{"compound": "a free-standing (112) film of 6 cation layers cut from anatase (I41/amd) TiO2", "system": "with 1 × (3 O replaced by 2 N) on each face per 29 Å² cell", "method": "r²SCAN+rVV10", "remark": "not checked against measurements; these methods wrongly put other TiO2 phases below rutile", "energy relative to the bulk rutile (P42/mnm) phase and free NH3 and H2O at 0 K [meV per cation]": 1199.6, "energy of the crystal that it was cut from relative to the bulk rutile (P42/mnm) phase [meV per cation]": -4.3}